DFT results

r2SCAN meta-GGA gives Zr₄RhPd₃ in Pm (remark: metallic, and in good metals electrons carry most of the heat) a ratio of bulk to shear moduli (K/G) of 4.28, a longitudinal speed of sound of 4.71 km/s, a transverse sound velocity of 1.99 km/s, a mean sound speed of 2.25 km/s, a Debye temperature TD of 252 K and an amorphous limit of the lattice thermal conductivity of 0.68 W/m·K.
r²SCAN+rVV10 predicts that delafossite TlYbSe₂ has a ratio of bulk to shear moduli (K/G) of 1.82, a longitudinal speed of sound of 3.09 km/s, a transverse sound velocity of 1.74 km/s, a mean sound speed of 1.94 km/s, a Debye temperature TD of 191 K and an amorphous limit of the lattice thermal conductivity of 0.40 W/m·K.
r2SCAN meta-GGA gives Sr2Pd3AsP2 in Immm (remark: metallic, and in good metals electrons carry most of the heat) a ratio of bulk to shear moduli (K/G) of 2.11, a longitudinal speed of sound of 4.82 km/s, a transverse sound velocity of 2.60 km/s, a mean sound speed of 2.90 km/s, a Debye temperature TD of 319 K and an amorphous limit of the lattice thermal conductivity of 0.76 W/m·K.
r2SCAN meta-GGA predicts that Zr₄InC₂Bi in P6̄m2 (remark: metallic, and in good metals electrons carry most of the heat) has a ratio of bulk to shear moduli (K/G) of 1.62, a longitudinal speed of sound of 5.38 km/s, a transverse sound velocity of 3.13 km/s, a mean sound speed of 3.47 km/s, a Debye temperature TD of 390 K and an amorphous limit of the lattice thermal conductivity of 0.92 W/m·K.
r2SCAN meta-GGA predicts that Y3Cu2Al in P4/mmm (remark: metallic, and in good metals electrons carry most of the heat) has a ratio of bulk to shear moduli (K/G) of 1.90, a longitudinal speed of sound of 4.75 km/s, a transverse sound velocity of 2.64 km/s, a mean sound speed of 2.94 km/s, a Debye temperature TD of 314 K and an amorphous limit of the lattice thermal conductivity of 0.72 W/m·K.
r2SCAN meta-GGA predicts that AgMnCr₄S₈ in F4̄3m (remark: metallic, and in good metals electrons carry most of the heat) has a ratio of bulk to shear moduli (K/G) of 3.35, a longitudinal speed of sound of 5.57 km/s, a transverse sound velocity of 2.57 km/s, a mean sound speed of 2.90 km/s, a Debye temperature TD of 326 K and an amorphous limit of the lattice thermal conductivity of 0.85 W/m·K.
r2SCAN meta-GGA gives HfRh₅Zn₂ in I4/mmm (remark: metallic, and in good metals electrons carry most of the heat) a ratio of bulk to shear moduli (K/G) of 2.20, a longitudinal speed of sound of 5.35 km/s, a transverse sound velocity of 2.85 km/s, a mean sound speed of 3.18 km/s, a Debye temperature TD of 391 K and an amorphous limit of the lattice thermal conductivity of 1.0 W/m·K.
r²SCAN+rVV10 gives AgScTe₂ in P2/m a ratio of bulk to shear moduli (K/G) of 2.70, a longitudinal speed of sound of 3.42 km/s, a transverse sound velocity of 1.71 km/s, a mean sound speed of 1.91 km/s, a Debye temperature TD of 186 K and an amorphous limit of the lattice thermal conductivity of 0.41 W/m·K.
r2SCAN meta-GGA gives τ-phase Tm₂Ni₂₁B₆ (remark: metallic, and in good metals electrons carry most of the heat) a ratio of bulk to shear moduli (K/G) of 2.55, a longitudinal speed of sound of 6.04 km/s, a transverse sound velocity of 3.06 km/s, a mean sound speed of 3.43 km/s, a Debye temperature TD of 473 K and an amorphous limit of the lattice thermal conductivity of 1.4 W/m·K.
r2SCAN meta-GGA predicts that CaPt₄Au in F4̄3m (remark: metallic, and in good metals electrons carry most of the heat) has a ratio of bulk to shear moduli (K/G) of 2.84, a longitudinal speed of sound of 3.95 km/s, a transverse sound velocity of 1.93 km/s, a mean sound speed of 2.17 km/s, a Debye temperature TD of 248 K and an amorphous limit of the lattice thermal conductivity of 0.64 W/m·K.
r2SCAN meta-GGA predicts that Zr₂Nb₃Ga₄ in P2₁/c (remark: metallic, and in good metals electrons carry most of the heat) has a ratio of bulk to shear moduli (K/G) of 1.70, a longitudinal speed of sound of 5.92 km/s, a transverse sound velocity of 3.40 km/s, a mean sound speed of 3.78 km/s, a Debye temperature TD of 430 K and an amorphous limit of the lattice thermal conductivity of 1.0 W/m·K.
r2SCAN meta-GGA gives Sc₃RhGa₃Si₂ in P6̄2m (remark: metallic, and in good metals electrons carry most of the heat) a ratio of bulk to shear moduli (K/G) of 1.51, a longitudinal speed of sound of 6.32 km/s, a transverse sound velocity of 3.75 km/s, a mean sound speed of 4.15 km/s, a Debye temperature TD of 483 K and an amorphous limit of the lattice thermal conductivity of 1.2 W/m·K.
r2SCAN meta-GGA gives Pt₂CuAu in R3̄m (remark: metallic, and in good metals electrons carry most of the heat) a ratio of bulk to shear moduli (K/G) of 3.69, a longitudinal speed of sound of 3.99 km/s, a transverse sound velocity of 1.78 km/s, a mean sound speed of 2.01 km/s, a Debye temperature TD of 243 K and an amorphous limit of the lattice thermal conductivity of 0.69 W/m·K.
r2SCAN meta-GGA gives ordered PtGe₀.₇₅Si₀.₂₅ in Pm (remark: metallic, and in good metals electrons carry most of the heat) a ratio of bulk to shear moduli (K/G) of 2.57, a longitudinal speed of sound of 4.33 km/s, a transverse sound velocity of 2.19 km/s, a mean sound speed of 2.46 km/s, a Debye temperature TD of 290 K and an amorphous limit of the lattice thermal conductivity of 0.76 W/m·K.
r²SCAN+U predicts that Cr₃Ti₄(PO₄)₆ in P1̄ has a ratio of bulk to shear moduli (K/G) of 2.17, a longitudinal speed of sound of 7.50 km/s, a transverse sound velocity of 4.01 km/s, a mean sound speed of 4.48 km/s, a Debye temperature TD of 589 K and an amorphous limit of the lattice thermal conductivity of 1.7 W/m·K.
r²SCAN+U predicts that KFeF₃ in Cmmm has a ratio of bulk to shear moduli (K/G) of 3.03, a longitudinal speed of sound of 5.56 km/s, a transverse sound velocity of 2.66 km/s, a mean sound speed of 2.99 km/s, a Debye temperature TD of 370 K and an amorphous limit of the lattice thermal conductivity of 1.0 W/m·K.